Computed values

According to ωB97M-V/SMD//B3LYP-D4, Si–Si bond cleavage in the silicon cluster model SiH3-SiH3 by HF2⁻ in aqueous solution (4 additional explicit H₂O, etchant at 1 mol L⁻¹, alternative pathway (associative) rather than the lowest found) (remark: this method missed its lab check) has a maximum Gibbs energy rise from the reactants or any minimum to a later transition state at 25 °C of 97.1 kJ/mol. At the GGA-PBEsol level, polar orthorhombic (Pca21) Hf0.5Zr0.5O2 with uncompensated vacancies on 1.56% of the O sites ((001) film at 0% biaxial strain, one quasi-random Hf16Zr16O63 cell, uniform polarization reversal through the tetragonal structure) (remark: not checked against measurements) shows an energy offset of the reversed-polarization state from the starting state, without dopant migration of -0.3 meV per formula unit and a spontaneous polarisation along c, taken as half the switched charge of 55.4 μC/cm2. According to PBEsol on HSE06 geometries, Zn on the Ga site adjacent to a vacant P site (Zn_Ga–Va_P) in zinc-blende gallium phosphide (charge +1, spin 1/2, about C3v symmetry, nucleus: P with 4 Ga at 2.36 Å, 5.8 Å from the atom with the most spin, mean of 3 alike) (remark: this charge is never the stable one; the isotropic part lacks core polarization; in a test radical the isotropic part was over 25% off the all-electron value) has an A_iso(³¹P) of 14.1 MHz and a b(³¹P) (A∥ = a + 2b) of 3.50 MHz. According to r2SCAN ΔSCF on r2SCAN+rVV10 geometries, a surface O atom (bonded to H and Si, and to W of the adsorbate; 0.1 Å above the adsorbate-free surface's top heavy atom) beside the adsorbed product of the step W(CO)6 → W(CO)5* + CO on low-cristobalite SiO2 (101) facet terminated by single silanols at 4.9/nm² (adsorbed at a surface density of 0.61 × 10¹⁴ per cm²) (remark: its lab check passed, but had no case like this; the product may have lower forms) has an O 1s binding energy (referenced to the vacuum level of the adsorbate-free surface, calibrated to one measured line) of 539.30 eV, an E_B(O 1s) − E_B(substrate O 1s) of 1.32 eV, an O 1s CLS in the initial-state approximation, relative to the substrate peak of 1.20 eV and a final-state contribution to the O 1s core-level shift relative to the substrate peak of 0.12 eV. According to r2SCAN+rVV10, a surface As atom (bonded to 3 Ga, and to Zr of the adsorbate; 0.2 Å below the adsorbate-free surface's top heavy atom) beside intact adsorbed Zr(NMe2)4 on clean (110)-oriented GaAs surface (adsorbed at a surface density of 0.74 × 10¹⁴ per cm²) has a shortest As-Ga bond distance of 2.40 Å, a length of the longest arsenic–gallium bond of 2.48 Å and an As–Zr(ads) bond length of 2.88 Å. According to rev-vdW-DF2, an adatom of Ni on the S face of free-standing Janus 2H-MoSSe monolayer (remark: not checked against measurements) has a binding energy of the free neutral atom to the sheet (positive if bound) of 3.50 eV. According to r2SCAN with semicore states, an In atom (bonded to 4 O at 2.01 to 2.10 Å) in amorphous phase of In-Ga-Zn-O with 2:3:1 cation stoichiometry (pristine structure from quench run 4) (remark: such values missed their lab check, which had only other elements; a learned potential made the glass) has a QCC C_Q for In-115 of -349 MHz. At the r2SCAN+rVV10//rev-vdW-DF2 level, Si2H6(ads) → SiH3SiH2(ads) + H(ads) on Si-terminated PtSi(011), axes b < a < c, at an Si precoverage of 15.8 nm⁻² (slab area 1.58 × 10⁻¹⁴ cm² per cell) (remark: the same calculation in rev-vdW-DF2 missed its lab check on clean surfaces' barriers; the search may have missed a lower arrangement of the layer) shows an energy barrier for the surface reaction from the adsorbed initial state of 0.65 eV and an E_TS relative to the gas-phase reactant of 0.25 eV. According to rev-vdW-DF2, the reaction N2H4* → 2 NH2* on Ru(0001) precovered with 1.9 (MeCp) per nm² (slab area 1.59 × 10⁻¹⁴ cm² per cell) (remark: this method missed its lab check on clean surfaces' barriers) has an energy barrier for the surface reaction from the adsorbed initial state of 0.30 eV and a reverse reaction barrier with respect to separately adsorbed products of 2.19 eV. According to r2SCAN on r2SCAN+rVV10 geometries, the reaction Ga-O + NH3 → Ga-NH2 + H-O of one molecule with one Ga-O bond in amorphous Ga2O3 network (at a typical 2.01 Å bond making Ga–O–Ga angles of 112° and 136°, target Ga bonded to 6 O, leaving O to 3 Ga) (remark: the same calculation in r2SCAN+rVV10 missed its lab check on reaction energies; a learned potential made the glass; other bonds change too; the search is unsure in glasses with a metal; includes a lasting rearrangement of the glass) has a reaction energy relative to the gas-phase molecule and the pristine glass (negative = exothermic) of 1.89 eV. At the HSE06-D3(BJ)//r2SCAN+rVV10 level, the ligand transfer F* + Sn(acac)2 → acac* + SnF(acac), which hands acac to a top Hf atom (originally bonded to 6 F) on HfOF2 in amorphous form (periodic surface cell, 1.39 nm² in area) (remark: r2SCAN+rVV10 missed its lab check on barriers; a lower path may exist; a more strongly bound state lies off this path; one site of one small amorphous model) shows a maximum energy climb along the path through desorption, from any state to a later one of 0.85 eV. At the r2SCAN+rVV10 on rev-vdW-DF2 geometries level, an ordered monolayer of the phosphonic acid C12H24F3O3P (R-PO(OH)2 → RPO3H* + ½ H2, R = 12,12,12-trifluorododecyl) on clean Au(111) (1-molecule cell, 3.43 molecules/nm²) (remark: this kind of calculation missed its lab check; such changes were mostly too negative; without the herringbone reconstruction) shows a work-function modification Δϕ due to the coating of 0.07 eV.